First-principles data

Within r2SCAN-D4//ωB97X-D3(BJ), the gas-phase dissociation SeMe(NiPr2) → Se(NiPr2) + CH3 (remark: not checked against measurements) is found to have a bond dissociation energy at 0 K of 1.86 eV.

the gas-phase dissociation SnMe3(NHMe) → SnMe3 + NHMe was studied in CCSD(T)//ωB97X-D3(BJ) (remark: not checked against measurements), where its bond dissociation energy at 0 K equals 3.05 eV.

Within B2GP-PLYP-D3(BJ)//ωB97X-D3(BJ), the gas-phase dissociation Se(OH)(OtBu) → Se(OH) + OtBu (remark: not checked against measurements) is found to have a bond dissociation energy at 0 K of 2.53 eV.

Within ωB97M-V//ωB97X-D3(BJ), the gas-phase dissociation Mo(CO)5(thf) → Mo(CO)4(thf) + CO (thf: tetrahydrofuran) (remark: not checked against measurements) is found to have a bond dissociation energy at 0 K of 1.36 eV.

the gas-phase dissociation La(NH2)(NEtMe)2 → La(NH2)(NEtMe) + NEtMe was studied in r2SCAN-D4//ωB97X-D3(BJ) (remark: not checked against measurements), where its bond dissociation energy at 0 K equals 3.20 eV.

Within ωB97M-V//ωB97X-D3(BJ), the gas-phase dissociation GaCl2(iPr-amd) → GaCl(iPr-amd) + Cl (iPr-amd: N,N'-diisopropylacetamidinato) (remark: not checked against measurements) is found to have a bond dissociation energy at 0 K of 4.56 eV.

Within r2SCAN-D4//ωB97X-D3(BJ), loss of the hfac ligand from gas-phase InCl2(hfac) to give InCl2 (hfac: hexafluoroacetylacetonato) (remark: not checked against measurements) is found to have a bond dissociation energy at 0 K of 3.68 eV.

the gas-phase dissociation Ir(dmae) → Ir + dmae (dmae: 2-dimethylaminoethoxo) was studied in CCSD(T)//ωB97X-D3(BJ) (remark: not checked against measurements), where its bond dissociation energy at 0 K equals 3.66 eV.

the gas-phase dissociation MoCl5(NiPr2) → MoCl5 + NiPr2 was studied in PBE0-D3(BJ)//ωB97X-D3(BJ) (remark: not checked against measurements), where its bond dissociation energy at 0 K equals 1.09 eV.

the gas-phase dissociation Sc(NMe2)3 → Sc(NMe2)2 + NMe2 was studied in ωB97M-V//ωB97X-D3(BJ) (remark: not checked against measurements), where its bond dissociation energy at 0 K equals 3.76 eV.

Within CCSD(T)//ωB97X-D3(BJ), the gas-phase dissociation SnCl2(SMe2) → SnCl2 + Me2S (remark: not checked against measurements) is found to have a bond dissociation energy at 0 K of 0.83 eV.

the gas-phase dissociation SeCl(NEt2) → Se(NEt2) + Cl was studied in CCSD(T)//ωB97X-D3(BJ) (remark: not checked against measurements), where its bond dissociation energy at 0 K equals 2.52 eV.

Within CCSD(T)//ωB97X-D3(BJ), the unimolecular gas-phase decomposition of HfF4(PH3) to HfF4 + PH3 (remark: not checked against measurements) is found to have a bond dissociation energy at 0 K of 0.41 eV.

the gas-phase dissociation MnCp(CO)(NCMe) → Mn(CO)(NCMe) + Cp (NCMe: acetonitrile) was studied in r2SCAN-D4//ωB97X-D3(BJ) (remark: not checked against measurements; a ground state's spin is unsure), where its bond dissociation energy at 0 K equals 3.11 eV.

the gas-phase dissociation PdF(hfac) → Pd(hfac) + F (hfac: hexafluoroacetylacetonato) was studied in B2GP-PLYP-D3(BJ)//ωB97X-D3(BJ) (remark: not checked against measurements), where its bond dissociation energy at 0 K equals 3.08 eV.

Within CCSD(T)//ωB97X-D3(BJ), the gas-phase dissociation SiF2(OSiMe3) → SiF2 + OSiMe3 (remark: not checked against measurements) is found to have a bond dissociation energy at 0 K of 3.76 eV.

the gas-phase dissociation AuMe(PF3) → AuMe + PF3 was studied in CCSD(T)//ωB97X-D3(BJ) (remark: not checked against measurements), where its bond dissociation energy at 0 K equals 1.42 eV.

Within r2SCAN-D4//ωB97X-D3(BJ), the gas-phase dissociation Ge(OH)(iPr-amd) → Ge(OH) + iPr-amd (iPr-amd: N,N'-diisopropylacetamidinato) (remark: not checked against measurements) is found to have a bond dissociation energy at 0 K of 3.60 eV.

the gas-phase dissociation YCl2(OtBu) → YCl2 + OtBu was studied in PBE0-D3(BJ)//ωB97X-D3(BJ) (remark: not checked against measurements), where its bond dissociation energy at 0 K equals 4.98 eV.

the gas-phase dissociation MnCp(CO)(SMe2) → MnCp(CO) + Me2S was studied in B2GP-PLYP-D3(BJ)//ωB97X-D3(BJ) (remark: not checked against measurements; spin-contaminated), where its bond dissociation energy at 0 K equals 0.81 eV.

Within ωB97M-V//ωB97X-D3(BJ), the gas-phase dissociation MnCp(CO)2(PF3) → MnCp(CO)(PF3) + CO (remark: not checked against measurements; the double hybrid and the other functionals disagree; a ground state's spin is unsure) is found to have a bond dissociation energy at 0 K of 1.90 eV.

the gas-phase dissociation MoO2Cl(NMe2) → MoO2(NMe2) + Cl was studied in CCSD(T)//ωB97X-D3(BJ) (remark: not checked against measurements; some of this molecule's thresholds have a large triples correction), where its bond dissociation energy at 0 K equals 4.33 eV.

Within ωB97M-V//ωB97X-D3(BJ), the gas-phase dissociation MnCp(CO)2(NH3) → MnCp(CO)2 + NH3 (remark: not checked against measurements; the double hybrid and the other functionals disagree; a ground state's spin is unsure) is found to have a bond dissociation energy at 0 K of 0.99 eV.

the gas-phase dissociation TiCl3(O2CH) → TiCl2(O2CH) + Cl was studied in CCSD(T)//ωB97X-D3(BJ) (remark: not checked against measurements; some of this molecule's thresholds have a large triples correction), where its bond dissociation energy at 0 K equals 3.35 eV.